Calculated properties

At the r²SCAN level, V₄CoNi₃Si₄ [#25] (at a pressure of 6 GPa) shows a unit-cell edge length a of 3.766 Å, a lattice parameter b of 3.770 Å, a unit cell dimension c of 10.97 Å, a calculated density of 5.878 g/cm³, a mean NN distance of 2.288 Å and a shortest V–X distance (X in the first shell) of 2.268 Å.
At the HSE level, Li₄OBr₂ [#139] (-1% (110) biaxial strain) shows a unit-cell edge length a of 3.893 Å, a unit cell dimension c of 13.66 Å, a calculated density of 3.267 g/cm³, a mean NN distance of 2.144 Å, a shortest Li–X distance (X in the first shell) of 1.880 Å and a maximum distance from Li to its first-shell neighbors of 1.946 Å.
According to r²SCAN, Ti₃Pd₅ [#123] (at a pressure of 10 GPa) has a unit-cell edge length a of 3.219 Å, a unit cell dimension c of 11.27 Å, a calculated density of 9.607 g/cm³, a mean NN distance of 2.621 Å, a shortest Ti–X distance (X in the first shell) of 2.572 Å and a maximum distance from Ti to its first-shell neighbors of 3.219 Å. In the lab, Ti3Pd5 (tetragonal tP8, P4/mmm) at ambient pressure shows a = 3.263, c = 11.436 Å.
At the GGA-PBEsol level, VFeCoAg [Pmmm] (remark: doubtful) shows a unit-cell edge length a of 3.446 Å, a lattice parameter b of 3.743 Å, a unit cell dimension c of 3.835 Å, a calculated density of 9.185 g/cm³ and a mean NN distance of 2.544 Å.
At the GGA-PBEsol level, Mg3NbAu4 [P4/mmm] shows a unit-cell edge length a of 3.090 Å, a unit cell dimension c of 14.36 Å, a calculated density of 11.55 g/cm³ and a mean NN distance of 2.821 Å.
At the r2SCAN+D3(BJ) level, C3H6N8 [P-1] (at 4 GPa) shows a unit-cell edge length a of 5.874 Å, a lattice parameter b of 6.763 Å, a unit cell dimension c of 7.691 Å, a calculated density of 2.047 g/cm³, a mean NN distance of 1.165 Å and a shortest C–X distance (X in the first shell) of 1.304 Å.
According to r²SCAN, HfSnO₄ [#115] (at a pressure of 9 GPa) has a unit-cell edge length a of 3.522 Å, a unit cell dimension c of 5.203 Å, a calculated density of 9.292 g/cm³, a mean NN distance of 2.022 Å, a shortest Sn–X distance (X in the first shell) of 2.026 Å and a maximum distance from Sn to its first-shell neighbors of 2.026 Å.
At the r²SCAN level, ordered Mg₃In₀.₅Al₀.₅ [#123] shows a unit-cell edge length a of 4.400 Å, a unit cell dimension c of 8.818 Å, a calculated density of 2.798 g/cm³ and a mean NN distance of 3.079 Å.